{"formula": "Ta8Fe", "sg": "I4/mmm", "xc": "Meep, on r²SCAN", "image contrast of the mask's dense lines [%]": 91.2, "mask-induced best-focus difference between two pitches [nm]": 9.5}
{"formula": "MgAl2Si2", "sg": "P-3m1, #164", "xc": "Meep, on r²SCAN", "image contrast of the mask's dense lines [%]": 92.1, "mask-induced best-focus difference between two pitches [nm]": 17.0}
{"formula": "Sc3MgAg4", "sg": "Im-3m", "xc": "Meep, on r²SCAN", "image contrast of the mask's dense lines [%]": 93.3, "mask-induced best-focus difference between two pitches [nm]": 9.2}
{"formula": "WMoB", "sg": "Fmmm, #69", "xc": "Meep, on r²SCAN", "image contrast of the mask's dense lines [%]": 94.0, "mask-induced best-focus difference between two pitches [nm]": 6.2}
{"formula": "anti-Th3P4-type Nd4Sb3", "xc": "Meep, on r²SCAN+rVV10", "image contrast of the mask's dense lines [%]": 92.8, "mask-induced best-focus difference between two pitches [nm]": 9.0}
{"formula": "Ti2Nb3Mo4", "sg": "P-3m1, #164", "xc": "Meep, on r²SCAN", "image contrast of the mask's dense lines [%]": 90.9, "mask-induced best-focus difference between two pitches [nm]": 14.3}
{"formula": "La2Co2AlC", "sg": "Immm, #71", "xc": "Meep, on r²SCAN", "image contrast of the mask's dense lines [%]": 94.5, "mask-induced best-focus difference between two pitches [nm]": 8.7}
{"formula": "PuNiIn5", "sg": "P4/mmm, #123", "xc": "Meep, on r²SCAN", "image contrast of the mask's dense lines [%]": 92.4, "mask-induced best-focus difference between two pitches [nm]": 13.9}
{"formula": "Cr2Ru", "sg": "Fd-3m, #227", "xc": "Meep, on r²SCAN", "image contrast of the mask's dense lines [%]": 91.4, "mask-induced best-focus difference between two pitches [nm]": 15.2}
{"formula": "MgZr2N3", "sg": "Pnma, #62", "xc": "Meep, on r²SCAN", "image contrast of the mask's dense lines [%]": 99.6, "mask-induced best-focus difference between two pitches [nm]": 8.6}
{"formula": "HfNb2Mo", "sg": "Immm, #71", "xc": "Meep, on r²SCAN", "image contrast of the mask's dense lines [%]": 91.0, "mask-induced best-focus difference between two pitches [nm]": 12.4}
{"formula": "La2UTc2", "sg": "P4/mbm, #127", "xc": "Meep, on r²SCAN+rVV10", "image contrast of the mask's dense lines [%]": 91.9, "mask-induced best-focus difference between two pitches [nm]": 13.2}
{"formula": "La3Pt4In7", "sg": "C2/m, #12", "xc": "Meep, on r²SCAN", "image contrast of the mask's dense lines [%]": 93.7, "mask-induced best-focus difference between two pitches [nm]": 10.4}
{"formula": "Sr2Au9Zn3", "sg": "C222, #21", "xc": "Meep, on r²SCAN+rVV10", "image contrast of the mask's dense lines [%]": 96.1, "mask-induced best-focus difference between two pitches [nm]": 9.9}
{"formula": "Ho2Ni2Cd3", "sg": "Cmmm, #65", "xc": "Meep, on r²SCAN", "image contrast of the mask's dense lines [%]": 93.8, "mask-induced best-focus difference between two pitches [nm]": 17.1}
{"formula": "ScSi2", "sg": "Cmcm, #63", "xc": "Meep, on r²SCAN", "image contrast of the mask's dense lines [%]": 91.8, "mask-induced best-focus difference between two pitches [nm]": 10.1}
{"formula": "Mg3Pd4Bi", "sg": "R-3m, #166", "xc": "Meep, on r²SCAN+rVV10", "image contrast of the mask's dense lines [%]": 95.7, "mask-induced best-focus difference between two pitches [nm]": 9.5}
{"formula": "fcc Ti", "xc": "Meep, on r²SCAN", "image contrast of the mask's dense lines [%]": 95.1, "mask-induced best-focus difference between two pitches [nm]": 15.0}
{"formula": "calcium ferrite-type NaTi2O4", "xc": "Meep, on r²SCAN", "image contrast of the mask's dense lines [%]": 100, "mask-induced best-focus difference between two pitches [nm]": 15.6}
{"formula": "Zr4AlN2", "sg": "Cmcm, #63", "xc": "Meep, on r²SCAN", "image contrast of the mask's dense lines [%]": 96.1, "mask-induced best-focus difference between two pitches [nm]": 5.7}
{"formula": "Ba2Hg3Tl3", "sg": "R3m", "xc": "Meep, on r²SCAN", "image contrast of the mask's dense lines [%]": 96.2, "mask-induced best-focus difference between two pitches [nm]": 17.8}
{"formula": "Ti2W", "sg": "P-3m1, #164", "xc": "Meep, on r²SCAN", "image contrast of the mask's dense lines [%]": 91.6, "mask-induced best-focus difference between two pitches [nm]": 15.3}
{"formula": "ZrTi2O", "sg": "Cmmm", "xc": "Meep, on r²SCAN", "image contrast of the mask's dense lines [%]": 93.1, "mask-induced best-focus difference between two pitches [nm]": 14.1}
{"formula": "Fe8Zn", "sg": "I4/mmm", "xc": "Meep, on r²SCAN", "image contrast of the mask's dense lines [%]": 96.6, "mask-induced best-focus difference between two pitches [nm]": 9.9}
{"formula": "Fe5Ir", "sg": "P-3m1", "xc": "Meep, on r²SCAN", "image contrast of the mask's dense lines [%]": 92.9, "mask-induced best-focus difference between two pitches [nm]": 11.9}
{"formula": "Zr3O", "sg": "R-3c, #167", "xc": "Meep, on r²SCAN", "image contrast of the mask's dense lines [%]": 93.0, "mask-induced best-focus difference between two pitches [nm]": 10.9}
{"formula": "GaPbBi", "sg": "I4mm, #107", "xc": "Meep, on r²SCAN+rVV10", "image contrast of the mask's dense lines [%]": 94.1, "mask-induced best-focus difference between two pitches [nm]": 19.3}
{"formula": "Ho2Pt2Cd3", "sg": "Cmmm, #65", "xc": "Meep, on r²SCAN", "image contrast of the mask's dense lines [%]": 94.0, "mask-induced best-focus difference between two pitches [nm]": 14.2}
{"formula": "Ti4MoC4N", "sg": "R-3m, #166", "xc": "Meep, on r²SCAN", "image contrast of the mask's dense lines [%]": 95.0, "mask-induced best-focus difference between two pitches [nm]": 5.5}
{"formula": "Nd4OsIn", "sg": "F-43m", "xc": "Meep, on r²SCAN", "image contrast of the mask's dense lines [%]": 92.4, "mask-induced best-focus difference between two pitches [nm]": 14.7}
{"formula": "CaTi2O4", "sg": "Cmcm, #63", "xc": "Meep, on r²SCAN", "image contrast of the mask's dense lines [%]": 100, "mask-induced best-focus difference between two pitches [nm]": 14.9}
{"formula": "NdZnIn", "sg": "P6_3/mmc, #194", "xc": "Meep, on r²SCAN", "image contrast of the mask's dense lines [%]": 92.9, "mask-induced best-focus difference between two pitches [nm]": 15.9}